[PBEsol] ordered GeS₀.₂₅Se₀.₅Te₀.₂₅ in Pmmm, orthorhombic: polycrystalline shear modulus in the Voigt-Reuss-Hill approximation = 46.86 GPa, VRH Young's modulus = 113.2 GPa, Voigt-Reuss-Hill Poisson ratio ν_VRH = 0.207, aggregate compressional wave velocity VP = 4.699 km s⁻¹, polycrystalline shear wave velocity = 2.855 km s⁻¹, Debye temperature ΘD from the average sound velocity = 335.4 K
[optB88-vdW] γ-InSe in R3m, rhombohedral (remark: doubtful: the gap is so narrow that the bands may be crossed or inverted): computed smallest direct gap = 0.117 eV; vs lab value: smallest direct gap = 1.35 eV (rhombohedral)
[PET-OMat-S (machine-learned potential)] V₂ThH₂ in P6/mmm, hexagonal: c44 = 77.84 GPa, Voigt-Reuss-Hill Poisson ratio ν_VRH = 0.286, aggregate compressional wave velocity VP = 4.326 km s⁻¹, polycrystalline shear wave velocity = 2.369 km s⁻¹, Debye temperature ΘD from the average sound velocity = 334.4 K
[LDA] TaBiCa₂O₆ in I4/m, tetragonal: me* = 0.63 m_e
[MS2] NiCoGeSi in P2₁, monoclinic, under biaxial strain of -1.5% in the (100) plane: density of states at the Fermi level = 0.458 states/eV per atom
[PBEsol] CdPbSe₂ in Pmn2₁, orthorhombic: cell parameter a = 4.032 Å, lattice constant b = 7.241 Å, c lattice constant = 7.194 Å, ρ = 7.551 g/cm^3, ⟨dNN⟩ = 2.819 Å
[r²SCAN] VBGe₂ in P3m1, trigonal: minimum optical phonon frequency ω_min at the Γ point (imaginary modes negative) = 146.9 1/cm
[rev-vdW-DF2] SnBaCs₂Br₂Cl₄ in I4/mmm, tetragonal: atomic volume = 41.4 Å^3/atom
[PBEsol] FeCo₃ in Pm-3m, cubic: mean density of states in a window of roughly ±0.2 eV centred on EF = 1.116 states/eV per atom, spin polarisation in the vicinity of the Fermi level = -53.71 %, polycrystalline shear modulus in the Voigt-Reuss-Hill approximation = 97.70 GPa, VRH Young's modulus = 255.5 GPa, c11 = 290.9 GPa, c12 = 186.7 GPa
[vdW-DF-C09] In4Ga2AsSb5 in P3m1: E_form = -0.07 eV per atom
[PBE+U] Mn2SbFeO6 in P21/c: computed lowest unoccupied minus highest occupied band energy on the Brillouin-zone sampling grid (can exceed the band gap, 0 if smaller than 0.1 eV) = 1.42 eV
[PBEsol] Ga₃Al₂Sb₃Bi₂ in R3m, rhombohedral: atomic volume = 30.0 Å^3/atom
[PET-MAD-S 1.6 (machine-learned potential)] TaLa₂LiO₆ in P2₁/c, monoclinic, under biaxial strain of +2% in the (001) plane: total energy per atom referenced to zero strain = 4.883 meV per atom, ⟨σ∥⟩ (tension positive) = 2.880 GPa
[PBEsol] Cu2AsBr in P3m1: ρ = 5.952 g/cm^3, ⟨dNN⟩ = 2.322 Å, cell parameter a = 3.544 Å, c lattice constant = 7.233 Å, average distance from the Cu site to its first coordination shell = 2.390 Å
[PBE] ordered Na₀.₅Li₀.₅BO₂ in I-4, tetragonal, 33% unlike-species pairs, I-4 ordering: ρ = 2.953 g/cm^3, ⟨dNN⟩ = 1.656 Å, cell parameter a = 4.476 Å, c lattice constant = 19.45 Å
[PBE] NbTaCN in Pm, monoclinic, uniaxial strain ∥ [100]: +3%, transverse dimensions constant: computed E_gap = 0.00 eV